Calculated properties

We ran GFN1-xTB (tight binding) on SnGe (P63mc) and found that its E − E(I-4m2) is 153.6 meV/atom.

When SiSn (Pm-3m, #221) is calculated with GFN1-xTB (tight binding), the E − E(I-4m2) is 67.53 meV/atom.

We ran DFT-PBE on SiPb (F-43m) (remark: doubtful: it includes the strain energy of another functional's geometry) and found that its E − E(I-4m2) is -115.7 meV/atom.

We ran SCAN on PbGa (R-3m) (remark: doubtful) and found that its E − E(I-4m2) is 3.40 meV/atom.

We ran PET-OMAD-S (machine-learned potential) on zinc-blende SiGe and found that its E − E(I-4m2) is -205.3 meV/atom.

When GeSb$_2$S$_4$ (R-3m, #166) is calculated with DFT (LDA) (remark: doubtful: it includes the strain energy of another functional's geometry), the E − E(I-4m2) is 124.2 meV/atom.

When GeSb$_2$Se$_4$ (R3m, #160) is calculated with PET-OMAD-S (machine-learned potential) (remark: doubtful: it includes the strain energy of another functional's geometry), the E − E(I-4m2) is -73.96 meV/atom.

We ran rVV10 on GeSb$_2$Te$_4$ (R3m, #160) and found that its E − E(I-4m2) is -116.9 meV/atom.

When ZrHfO$_4$ (P2$_1$/c, #14) is calculated with DFT-PBE (remark: doubtful: it includes the strain energy of another functional's geometry), the E − E(I-4m2) is 23.92 meV/atom.

When SiO2 (P6222) is calculated with DFT-PBEsol, the E − E(I-4m2) is -18.26 meV/atom.

We ran PW91 on SnPb (R-3m, #166) (remark: doubtful: it includes the strain energy of another functional's geometry) and found that its E − E(I-4m2) is -55.64 meV/atom.

We ran DFT-r2SCAN on SnSi$_2$ (Fm-3m, #225) (remark: doubtful: it includes the strain energy of another functional's geometry) and found that its E − E(I-4m2) is 738.1 meV/atom.

When AlCsH$_4$ (Pnma, #62) is calculated with DFT (LDA) (remark: doubtful: it includes the strain energy of another functional's geometry), the E − E(I-4m2) is -39.52 meV/atom.

We ran r2SCAN+D3(BJ) on AlSb (F-43m) and found that its E − E(I-4m2) is -343.4 meV/atom.